## MgNi₇Sn₈(BO₃)₁₆ (space group R3̄)
r²SCAN+U results
shear modulus: 92 GPa
Young's modulus: 235 GPa

## Fe₁₃Ga₃(100) slab (space group Amm2)
RPBE results
adsorption energy of N by RPBE: -0.40 eV

## Sc3Fe3InGa8 (space group Pm-3m)
DFT (r2SCAN) results
density: 6.77 g/cm³
energy above competing phases: 38 meV/atom
cohesive energy: 3.81 eV/atom
states at Fermi level: 0.41 per eV per atom

## cubic spinel zinc indate
HSEsol results
volume: 12.4 Å³/atom